Within r²SCAN, Sr7Ge3N2 (Cmmm) is found to have a reflection dip wavelength λ_dip of 430 nm and a R_min at the reflectivity dip of 36 %.

lanthanum magnesium germanide (LaMgGe2) (Pnma) was studied in r²SCAN, where its reflection dip wavelength λ_dip equals 570 nm and its R_min at the reflectivity dip equals 45 %.

Zr2Ga (P63/mmc) was studied in r²SCAN, where its reflection dip wavelength λ_dip equals 610 nm and its R_min at the reflectivity dip equals 49 %.

Within r²SCAN, strontium platinum silicide (Sr2PtSi3) (P6/mmm) is found to have a reflection dip wavelength λ_dip of 650 nm and a R_min at the reflectivity dip of 33 %.